Simulation summary

Mg diffusion along the symmetric tilt grain boundary of hcp Ru with boundary plane (11-22) and tilt axis [1-100]; r2SCAN (remark: this method missed its lab check); activation energy including any defect formation (along [1-100]): 4.17 eV; activation energy including any defect formation (along [11-2-3]): 3.64 eV; activation energy in the easiest direction minus the bulk's: -1.26 eV; activation energy in the easiest direction minus the bulk's, plus the segregation energy: -1.73 eV